Crystal  Functional  Remark  Result
surface reaction Al(CH3)2Cl_ads → Al(CH3)2_ads + Cl_ads on Al3Sc(111), Al/Sc termination  harmonic transition-state theory on RPBE//rev-vdW-DF2  no saddle, as the path falls straight to the products  log10 k_fwd (s⁻¹) at 200 °C 9.8; log10 k_fwd (s⁻¹) at 300 °C 10.2; log10 k_fwd (s⁻¹) at 400 °C 10.5; log10 of the backward rate constant in site⁻¹ s⁻¹ at 300 °C and unit coverages 9.6; log10 of the reactive sticking coefficient at 300 °C -2.5
the reaction cyclo[C(CH(CH3)2)CH2CH2C(CH3)CHCH]* → cyclo[C(CH(CH3)2)CHCH2C(CH3)CHCH]* + H* on Ru(10-11)  harmonic transition-state theory on rev-vdW-DF2  this method missed its lab check on barriers  log10 k_fwd (s⁻¹) at 200 °C 13.0; log10 k_fwd (s⁻¹) at 300 °C 13.1; log10 k_fwd (s⁻¹) at 400 °C 13.1; log10 of the backward rate constant in site⁻¹ s⁻¹ at 300 °C and unit coverages 6.7; log10 of the reactive sticking coefficient at 300 °C 0.0
the reaction CH3N(C)CHCH2* → CH3N(C)CHCH* + H* on Al/Co-terminated CoAl(110)  harmonic transition-state theory on optB88-vdW//rev-vdW-DF2  the same calculation in rev-vdW-DF2 missed its lab check on barriers; the program warned about an electronic state  log10 k_fwd (s⁻¹) at 200 °C 6.1; log10 k_fwd (s⁻¹) at 300 °C 7.2; log10 k_fwd (s⁻¹) at 400 °C 8.0; log10 of the backward rate constant in site⁻¹ s⁻¹ at 300 °C and unit coverages 0.0
surface reaction Ru(CH3CH(CH2)CH3)Cl3(ads) → Ru(CH3C(CH2)CH3)Cl3(ads) + H(ads) on Al-terminated RuAl(100)  harmonic transition-state theory on RPBE//rev-vdW-DF2  the barrier may be too low, as DFT didn't follow the whole path  log10 k_fwd (s⁻¹) at 200 °C 8.1; log10 k_fwd (s⁻¹) at 300 °C 8.9; log10 k_fwd (s⁻¹) at 400 °C 9.5; log10 of the backward rate constant in site⁻¹ s⁻¹ at 300 °C and unit coverages 9.2